First-principles data

Q: What does r²SCAN give for ZnInON in P3m1?
A: The shear modulus is 47 GPa and the Young's modulus is 127 GPa.

Q: What does r²SCAN give for Li₃MgAu₂ in P3̄m1?
A: The shear modulus is 17 GPa and the Young's modulus is 46 GPa.

Task: estimate the r²SCAN result for Ca₃(BO₃)₂ in Pnnm.
Answer: shear modulus 50 GPa and Young's modulus 128 GPa

Q: What does r²SCAN+rVV10 give for BaPd2Ge in Pmmn?
A: The shear modulus is 19 GPa and the Young's modulus is 51 GPa.

Task: estimate the r²SCAN result for RbNb₄HO₅ in P4/mmm.
Answer: shear modulus 103 GPa and Young's modulus 251 GPa

Q: What does r²SCAN give for Rb₂HfO₃ in Cmcm?
A: The shear modulus is 22 GPa and the Young's modulus is 58 GPa.

Q: What does r²SCAN+rVV10 give for CuMg₂InS₄ in I4̄2m?
A: The shear modulus is 22 GPa and the Young's modulus is 61 GPa.

Task: estimate the r²SCAN result for Cs₄BaI₅ in R3̄m.
Answer: shear modulus 5 GPa and Young's modulus 14 GPa

Task: estimate the r²SCAN result for Sr₂Cd₆In in P3̄m1.
Answer: shear modulus 10 GPa and Young's modulus 27 GPa

Q: What does r²SCAN+rVV10 give for Ca₃Ga₂P₄ in C2/c?
A: The shear modulus is 38 GPa and the Young's modulus is 95 GPa.

Q: What does r²SCAN+rVV10 give for Sc7Ge2Te2 in Imm2?
A: The shear modulus is 44 GPa and the Young's modulus is 111 GPa.

Q: What does r²SCAN+rVV10 give for Al₄SiO₈ in P1̄?
A: The shear modulus is 89 GPa and the Young's modulus is 229 GPa.

Q: What does r²SCAN give for Pr₂IrZn in P2₁/m?
A: The shear modulus is 14 GPa and the Young's modulus is 39 GPa.

Q: What does r²SCAN give for Ti₃GeN₂ in P6₃/mmc?
A: The shear modulus is 125 GPa and the Young's modulus is 313 GPa.

Task: estimate the GGA-PBEsol result for rock-salt ZrN in Fm-3m.
Answer: shear modulus 161 GPa and Young's modulus 404 GPa
When it is measured, the shear modulus is 153 GPa (rock salt, average shear modulus) and the Young's modulus is 510 GPa (fcc).

Task: estimate the r²SCAN result for AgCdGaTe₃ in Cc.
Answer: shear modulus 16 GPa and Young's modulus 43 GPa